Calculated properties

* CuPdSr2 [P21/m], (100) face: r²SCAN+rVV10 surface energy 0.48 J/m²
* inverse spinel Ga2FeO4 [Imma], (211) face: DFT (r2SCAN) surface energy 1.17 J/m²
* Li2Sc3Pt3 [P63/mcm], (21-30) surface: DFT (r2SCAN) surface energy 1.25 J/m²
* MnHfSi2 [Pbam], (100) face: DFT (r2SCAN) surface energy 2.04 J/m²
* Cu6Ni5 [C2/m], (20-1) face: DFT (r2SCAN) surface energy 2.04 J/m²
* BeGeP2 [I-42d], (110) face: r²SCAN+rVV10 surface energy 1.28 J/m²
* Pr4Sb3Se [P2/c], (121) face: DFT (r2SCAN) surface energy 0.54 J/m²
* Al2Cu3La [Cmmm], (201) face: DFT (r2SCAN) surface energy 1.37 J/m²